First-principles data

amorphous SiO2 surface with an OH density of 4.1 nm⁻², reaction O-H* + MoCl5 → O-MoCl4* + HCl at a full inhibitor layer of methanesulfonic acid (bound by MeSO3H + OH* → CH3SO3* + H2O; 3.4 per nm²), in-plane cell area 1.45 nm² by r2SCAN+rVV10 (remark: one patch of a glass that a learned potential made; the slab has a lower form) -> qB(reacting O, TS) from Bader charge analysis -1.42 e, qB(reacting H, TS) from Bader charge analysis 0.48 e, qB(reacting Mo, TS) from Bader charge analysis 2.16 e, qB(reacting Cl, TS) from Bader charge analysis -0.43 e
amorphous Si3N4 with surface densities of 4.3 NH2 and 4.3 NH per nm², reaction [C2H3O2]* + RuCpEt(CO)2 → [C2H3O2]Ru(C5H5)Et(CO)* + CO (RuCpEt(CO)2 = dicarbonyl(cyclopentadienyl)(ethyl)ruthenium) at a full inhibitor layer of acetic acid (bound by AcOH + NH2* → C2H3O2* + NH3; 4.3 per nm²), less one molecule per cell,, in-plane cell area 1.16 nm² by r2SCAN+rVV10 (remark: an unconfirmed saddle; one patch of a glass that a learned potential made; the slab has a lower form) -> qB(reacting O, TS) from Bader charge analysis -1.21 e, qB(reacting Ru, TS) from Bader charge analysis 0.94 e, qB(reacting C, TS) from Bader charge analysis 1.02 e
amorphous Ta2O5 surface with an OH density of 4.7 nm⁻², reaction [C4H9O3P]H* + Hf(NMe2)4 → [C4H9O3P]Hf(NMe2)3* + HNMe2 (Hf(NMe2)4 = tetrakis(dimethylamido)hafnium) at a full inhibitor layer of butylphosphonic acid (bound by BuPO3H2 + OH* → PC4H10O3* + H2O; 4.7 per nm²), less one molecule per cell,, in-plane cell area 1.27 nm² by r2SCAN+rVV10 (remark: one patch of a glass that a learned potential made; the reference layer relaxed to a lower form; the slab has a lower form) -> qB(reacting O, TS) from Bader charge analysis -1.49 e, qB(reacting H, TS) from Bader charge analysis 0.60 e, qB(reacting Hf, TS) from Bader charge analysis 2.40 e, qB(reacting N, TS) from Bader charge analysis -1.26 e
amorphous Al2O3 with 7.2 OH per nm², reaction O-H* + Ru(tmm)(CO)3 → O-Ru(CO)3(tmm·H)* (Ru(tmm)(CO)3 = tricarbonyl(trimethylenemethane)ruthenium) at a full inhibitor layer of acetic acid (bound by AcOH + OH* → C2H3O2* + H2O; 5.4 per nm²), less one molecule per cell,, 1.11 nm² cell by r2SCAN+rVV10 (remark: one patch of a glass that a learned potential made; the reference layer relaxed to a lower form; the slab has a lower form) -> qB(reacting O, TS) from Bader charge analysis -1.58 e, qB(reacting H, TS) from Bader charge analysis 0.25 e, qB(reacting Ru, TS) from Bader charge analysis 0.97 e, qB(reacting C, TS) from Bader charge analysis -0.20 e
amorphous HfO2 surface with an OH density of 6.7 nm⁻², reaction Hf(NMe2)4 → HfC8H24N4(H)* (in which the surface's O-H bond parts, with what it took from the surface in brackets; Hf(NMe2)4 = tetrakis(dimethylamido)hafnium) at a full inhibitor layer of hexanethiol (bound by HexSH + OH* → C6H13S* + H2O; 4.2 per nm²), in-plane cell area 1.19 nm² by r2SCAN+rVV10 (remark: one patch of a glass that a learned potential made) -> qB(reacting O, TS) from Bader charge analysis -1.35 e, qB(reacting H, TS) from Bader charge analysis 0.58 e, qB(reacting N, TS) from Bader charge analysis -1.21 e
hydroxylated monoclinic ZrO2(-111), with 4.5 bridging OH per nm², reaction O-[C4H12NSi]* + Zr(NMe2)4 → O-Zr(NMe2)3* + [C4H12NSi]NMe2* (Zr(NMe2)4 = tetrakis(dimethylamido)zirconium) at a full inhibitor layer of bis(dimethylamino)dimethylsilane (bound by SiMe2(NMe2)2 + H* → SiC4H12N* + C2H7N; 2.3 per nm²), less one molecule per cell,, 1.33 nm² cell by r2SCAN+rVV10 (remark: an unconfirmed saddle) -> qB(reacting O, TS) from Bader charge analysis -1.34 e, qB(reacting Si, TS) from Bader charge analysis 2.94 e, qB(reacting Zr, TS) from Bader charge analysis 2.43 e, qB(reacting N, TS) from Bader charge analysis -1.42 e
clean TiN(100) surface, reaction [C4H7O]* + Mo(cht)(CO)3 → [C4H7O]Mo(cht)(CO)2* + CO (Mo(cht)(CO)3 = tricarbonyl(cycloheptatriene)molybdenum) at a full inhibitor layer of butanal (bound by butanal → C4H7O* + ½ H2; 5.6 per nm²), in-plane cell area 1.78 nm² by r2SCAN+rVV10 (remark: a spectator ligand has slipped on or left its metal) -> qB(reacting O, TS) from Bader charge analysis -1.25 e, qB(reacting Mo, TS) from Bader charge analysis 1.34 e, qB(reacting C, TS) from Bader charge analysis 1.18 e
Mo(110), with half a layer of O in threefold hollows (2×1), etch step *Mo + *OH + HCl(g) → *Mo-Cl + H2O(g) (HCl turning OH into H2O; once the site has reacted with 1 HCl), 1.12 nm² cell by r2SCAN+rVV10 -> Bader charge of the reacting O atom in the activated complex -1.22 e, Bader charge of the reacting Cl atom in the activated complex -0.36 e, Bader charge of the reacting H atom in the activated complex 0.35 e